crystal	space group	case	theory	remark	formation energy [eV]
PtAlO4	I41md	neutral Pt-on-Al antisite, 24-atom cell, from the pure elements	LDA	doubtful: it includes the strain energy of another functional's geometry	6.12
tetragonal Ti4VPd3	P4/mmm	neutral Ti-site vacancy (next to 8 Pd and 4 Ti), 32-atom supercell, elemental reference states	PBEsol	-	1.86
tetragonal SrMnNiGe2	I-4m2	neutral Sr self-interstitial, 25-atom supercell, elemental reference states	r2SCAN	-	4.29
trigonal sodium hexafluorotitanate (Na2TiF6)	P-31m	neutral F-site vacancy, 27-atom supercell, elemental reference states	r²SCAN+D3(BJ)-ATM	-	5.56
triclinic In7PAs4Sb2	P1	neutral Sb-site vacancy (site 2 of 2), 28-atom supercell, elemental reference states	r2SCAN	-	2.49
triclinic Zr2TiPd2Ni2As4	P1	neutral Ni self-interstitial, 33-atom supercell, elemental reference states	MACE-MPA-0 (machine-learned potential)	-	-0.06
tetragonal W3Mo3Pt2	P-4m2	neutral Pt-site vacancy (next to 8 Mo and 4 W), 32-atom supercell, elemental reference states	PBEsol	-	4.39
orthorhombic Ca3SnF2	Cmcm	neutral F-site vacancy, 24-atom supercell, elemental reference states	r²SCAN+D3(BJ)	-	6.76
SnSiGe2	P1	neutral Si-on-Ge antisite (site 6 of 8), 32-atom cell, from the pure elements	PBEsol	-	0.09
hexagonal Sr2AgCuAs2	P-6m2	neutral Ag-on-Cu antisite, 24-atom supercell, elemental reference states	r2SCAN	-	-0.12
quadruple perovskite CaCu3Mn4O12	Im-3	neutral Cu vacancy, 40-atom cell, from the pure elements	PBEsol	-	2.46
Hf3S4Te2	P-3m1	neutral H interstitial, 36-atom cell, from the pure elements	PET-OMat-S (machine-learned potential)	doubtful: it includes the strain energy of another functional's geometry	0.74
monoclinic FeIr2	C2/c	neutral C at an interstitial site, supercell of 48 atoms, under iron-rich conditions	PET-OMat-S (machine-learned potential)	-	1.55
trigonal Sr6RhPt	P-31c	neutral Pt-site vacancy, 32-atom supercell, elemental reference states	optB88-vdW	doubtful: it includes the strain energy of another functional's geometry	2.12
tetragonal Ti2TaSb	P4_2/mmc	neutral Ti-on-Sb antisite, 32-atom supercell, elemental reference states	r2SCAN	-	1.01
trigonal CsVS2O8	P-3	neutral vanadium-on-S antisite, 36-atom supercell, elemental reference states	HSE06	doubtful: it includes the strain energy of another functional's geometry	-2.00